First-principles data

crystal; case; theory; remark; shortest Zr–O bond length [Å]; max. Zr-O bond distance [Å]; Zr–O bond length to the adsorbate [Å]
bare m-ZrO2(-111) surface; "surface Zr atom (bonded to 6 O, and to O of the adsorbate; 1.3 Å below the adsorbate-free surface's top heavy atom; one of 2 alike) beside reacted acetylacetone (enol) (split into C5H7O2 (on Zr) and H (on O)), adsorbed at an areal density of 0.75/nm²"; r²SCAN+rVV10; other products may be lower; 2.08; 2.27; 2.12